formula & functional & remark & energy of dissociation at 0 K [eV] \\
\hline
gas-phase dissociation IrMeF⁻ (rearranged) → IrMe⁻ + F & ωB97M-V//ωB97X-D3(BJ) & not checked against measurements; unsure, as CCSD(T) disagrees; includes a large, rough spin-orbit shift; a ground state's spin is unsure & 5.17 \\
the gas-phase dissociation ZnCl(NEtMe)⁻ → Zn(NEtMe)⁻ + Cl & ωB97M-V//ωB97X-D3(BJ) & not checked against measurements & 3.77 \\
the gas-phase dissociation WCl5(OiPr)⁺ → WCl5⁺ + OiPr & ωB97M-V//ωB97X-D3(BJ) & not checked against measurements; the ion is at best metastable & 2.00 \\
unimolecular decomposition of the free CHFClBr cation to Cl + CHFBr⁺ & ωB97M-V//ωB97X-D3(BJ) & not checked against measurements & 1.03 \\